{"compound": "hexagonal lanthana", "system": "cobalt on the lanthanum site, charge +3, spin 5/2, about Cs symmetry, nucleus: La with 7 O at 2.35 to 2.69 Å, 3.97 Å from the atom with the most spin, mean of 2 alike", "method": "DD-PBE0 on HSE06 geometries", "remark": "hardly checked against measurements for such a metal; a lower, rearranged state exists; the isotropic part lacks core polarization", "¹³⁹La Fermi contact hyperfine coupling [MHz]": 3.30, "lanthanum-139 axial hyperfine parameter b (with A∥ = a + 2b) [MHz]": 0.94}